Computed values

Formula, Space group, Case, Functional, Remark, Result
BaGa3Al, -, "(100) film, about 11 Å thick, with Mg for the outermost Al", HISS, -, theoretical VBM–CBM gap 0.00 eV
ordered Ba0.5Sr0.5Ge(010), #26, 12.5 Å thick layer, HSE06, -, electronic density of states near the Fermi level (within about 0.2 eV) 0.567 states/eV per atom
calcium metagermanate(11-20), #148, 5.2 Å thick layer, r2SCAN, -, IP 6.32 eV
monoclinic WO3, P21/c, "Ir substituting for W (site 2 of 2), 1 in 8", LDA, "doubtful: the moment doesn't fit the electron count, so bands are partly filled on this k-mesh", net magnetic moment of the simulation cell (spin only) 2.334 Bohr magnetons; maximum site-projected spin moment 0.895 Bohr magnetons
SrCaPd4Sn2, P-6m2, -, PBEsol+DMFT, -, highest long-lived on-site d-electron moment in the paramagnetic (PM) phase 0.011 Bohr magnetons; largest unscreened (instantaneous) d-shell local moment 0.572 Bohr magnetons
SrSc2TiO6, #31, "neutral H_i defect, 40-atom cell, chemical potentials of the pure elements", r2SCAN, -, energy of formation 1.10 eV
CoPdPt7, #42, -, PBEsol, -, volume 14.5 Å³ per atom
In6GaBi, #123, "Mg_In defect (next to 4 Ga and 8 In), 1/24 substitution", LDA, doubtful: it includes the strain energy of another functional's geometry, ΔE_sub -0.24 eV
V2Mo5, C2/m, "(001) surface, 13.6 Å film", HISS, -, electron work function 3.73 eV
Ti2Mo3Si4, #14, "Al_Si defect (next to 4 Mo, 1 Si and 4 Ti), 1/16 substitution", HSE06, -, ΔE_sub 0.65 eV
CdZn2Te3(100), #36, 19.7 Å thick layer, r2SCAN, -, IP 5.50 eV
Ti2FePtSb2, I-42d, "(110) surface, 6.4 Å film", LDA, -, IP 4.46 eV
GeSi13, #160, -, B3LYP, -, theoretical max. energy gap near EF 1.816 eV; theoretical gap between the highest occupied and lowest unoccupied levels 1.816 eV
TiIrGe, #62, -, HSE06, -, volume 15.1 Å³ per atom
MgZn2F6, P-31m, "(10-10) surface, 17.7 Å film", PBEsol, -, surface energy σ 0.73 J/m2
Sc6ZnSe5, C2/m, -, r2SCAN, -, a-axis length 6.704 Å; lattice constant b 11.60 Å; c 6.698 Å
Ir7Pt, Fm-3m, -, HSEsol, -, electronic density of states near the Fermi level (within about 0.4 eV) 0.855 states/eV per atom
Au3Ag8, C2/m, "(100) surface, 8.7 Å film", r2SCAN, -, surface energy σ 1.10 J/m2
γ-indium monoselenide, #160, "W_In defect (site 2 of 2), 1/14 substitution", rVV10, -, a-axis length 4.124 Å; c 24.91 Å; average bond length at the dopant site (4 nearest neighbors) 2.535 Å; volume change per atom -0.613 %
Pt3Ag2(10-11), #166, 7.2 Å thick layer, r2SCAN, -, average nearest-neighbor distance 2.708 Å; distance between the top and bottom atomic planes of the slab 6.475 Å; smallest interatomic separation 2.659 Å
aluminum monotelluride, #12, "sheet, 2L", r2SCAN+D3(BJ), -, electron affinity χ 3.16 eV
Ba3LaO4(100), #139, 10.7 Å thick layer, r2SCAN, -, surface energy σ 0.37 J/m2
InGaAl4As6, #156, "neutral As_Ga defect, 48-atom host supercell", r2SCAN, -, net magnetic moment of the simulation cell (spin only) 0.000 Bohr magnetons; maximum site-projected spin moment 0.000 Bohr magnetons
ordered Hg0.6Zn0.4Te(100), #119, 8.9 Å thick layer, r2SCAN+SOC, doubtful: it includes the strain energy of another functional's geometry, surface energy σ 0.20 J/m2
Mg2Pd3Zn, P4/mmm, "(110) surface, 4.2 Å film", WC, doubtful: it includes the strain energy of another functional's geometry, surface energy σ 1.41 J/m2
chromium diarsenide, #36, -, PBEsol+DMFT, -, highest long-lived on-site d-electron moment in the paramagnetic (PM) phase 0.495 Bohr magnetons; largest unscreened (instantaneous) d-shell local moment 2.029 Bohr magnetons; quasiparticle mass renormalisation 1.550
NaH3N2C2O3, #11, "F_O defect (site 1 of 3), 1/12 substitution", r2SCAN, -, ΔE_sub -0.20 eV
RaPbTeO6, P312, "(11-20) surface, 5.5 Å film", GAM, -, IP 6.66 eV
CoNiGe(110), #26, 10.0 Å thick layer, LDA, -, electron work function 4.83 eV
rock-salt SrS, Fm-3m, "(110) surface, 4.2 Å film", HSE06, -, IP 5.25 eV
Ti2MoGe2(100), #127, 13.2 Å thick layer, HSE06, -, electron work function 4.37 eV
Cs2IrClBr5, #107, "neutral Va_Cs defect, 36-atom host supercell", MS-B86bl, -, electronic density of states near the Fermi level (within about 0.4 eV) 0.642 states/eV per atom; near-EF spin polarization -48.47 %; net magnetic moment of the simulation cell (spin only) 5 Bohr magnetons; maximum site-projected spin moment 0.735 Bohr magnetons